Simulation summary

Calculations on a full-Heusler Ni2NbGa(331) slab (spin polarisation off) with GGA-PBEsol yield a γ_surf of 2.13 J/m^2. With r²SCAN, we obtain for tetragonal ScFePd6 (P4/mmm, No. 123) a shear modulus μ of 65 GPa and a tensile modulus of 173 GPa. With r2SCAN+rVV10, we obtain for CsCd(NO2)3 (R3) a bulk modulus B_0 of 39 GPa. With evGW0 from r2SCAN, we obtain for triclinic rhenium ditelluride (P-1, No. 2) a minimum direct band gap (evGW0) of 1.43 eV.